DFT results

SG4 run on Ti2ZnO (space group Cmcm) finished: density of states within about 0.4 eV of the Fermi energy = 0.695 states/eV per atom
r2SCAN+D4 run on CsAuS2 (space group P4/mbm) (remark: doubtful: it includes the strain energy of another functional's geometry) finished: ΔHf = -0.7 eV per atom
HSE06 run on Hf2SiGeO8 (space group I-4m2), m/n superlattice, m = 1, n = 1 finished: ΔHf = -3.1 eV per atom
r2SCAN run on LaPt2Ga2 (space group P4/nmm) finished: density of states within about 0.4 eV of the Fermi energy = 0.625 states/eV per atom